When Zn2GeS4 [I-42m] is calculated with DFT (r2SCAN), the mean energy of the filled sulfur 3p states measured from the valence band edge is -2.29 eV.
When CuCoSiS4 [No. 74] is calculated with DFT (r2SCAN), the formation energy is -0.62 eV atom⁻¹.